{"compound": "elementary step RuOF4* → RuF4* + O* on O-covered Ru(0001) with 9.8 preadsorbed O atoms per nm²", "system": "1.02 nm² cell", "method": "harmonic transition-state theory on optB88-vdW//rev-vdW-DF2", "remark": "the same calculation in rev-vdW-DF2 missed its lab check on clean surfaces' barriers; the layer rearranges into a higher form than its reference, and a lower one may exist; may be too fast, as any rise to the separated fragments isn't counted", "log10 of the forward rate constant in s⁻¹ at 200 °C": 7.9, "log10 of the forward rate constant in s⁻¹ at 300 °C": 8.7, "log10 of the forward rate constant in s⁻¹ at 400 °C": 9.3}
{"compound": "HI(ads) → H(ads) + I(ads) over Mo(110) at 2.7 nm⁻² CH2CHCH2 precoverage", "system": "1.12 nm² cell", "method": "harmonic transition-state theory on rev-vdW-DF2", "remark": "this method missed its lab check on clean surfaces' barriers", "log10 of the forward rate constant in s⁻¹ at 200 °C": 9.9, "log10 of the forward rate constant in s⁻¹ at 300 °C": 10.4, "log10 of the forward rate constant in s⁻¹ at 400 °C": 10.8, "300 °C reverse rate constant per site at unit coverages, log10(k/s⁻¹)": -10.2}
{"compound": "reaction Ir(MeCp)(chd)* → Ir(cyclo[CH2CHCHCHCHCH])(MeCp)* + H* on Ir(111) precovered with 5.6 CO per nm²", "system": "1.61 nm² cell, chd: 1,3-cyclohexadiene", "method": "harmonic transition-state theory on rev-vdW-DF2", "remark": "this method missed its lab check on clean surfaces' barriers; includes a transfer of charge that depends on the cell, and is probably overstated; may be too fast, as any rise to the separated fragments isn't counted", "log10 of the forward rate constant in s⁻¹ at 200 °C": 12.5, "log10 of the forward rate constant in s⁻¹ at 300 °C": 12.4, "log10 of the forward rate constant in s⁻¹ at 400 °C": 12.4}
{"compound": "loss of the cyclo-CCHCHCHCH ligand from Rh(cyclo-CCHCHCHCH)(CH2CHCHCH2)* to the Rh(211) surface, leaving Rh(CH2CHCHCH2)*", "method": "harmonic transition-state theory on RPBE//rev-vdW-DF2", "remark": "an adsorbate's ring lies on the surface, and has nearly left its metal; no saddle, and the path may rise further", "log10 of the forward rate constant in s⁻¹ at 200 °C": 7.7, "log10 of the forward rate constant in s⁻¹ at 300 °C": 8.6, "log10 of the forward rate constant in s⁻¹ at 400 °C": 9.2}